Computed values

* Ag$_2$AuIn intermetallic in I4/mmm, #139: r²SCAN 400–700 nm absorption cross section per volume of a sphere in water in the small-particle limit 14 μm²/μm³, 700–1350 nm absorption cross section per volume of a sphere in water in the small-particle limit 2.4 μm²/μm³